Computed values

* Pd6Pt7Y4 (Im-3m): r²SCAN unscreened free-electron (Drude) plasma energy 2.98 eV, lowest plasmon excitation energy 11.54 eV, solar absorptance at zero transmittance 44 %, visible light transmittance of a 10 nm film 18 %, average imaginary part of the interband relative permittivity (800–2500 nm) 26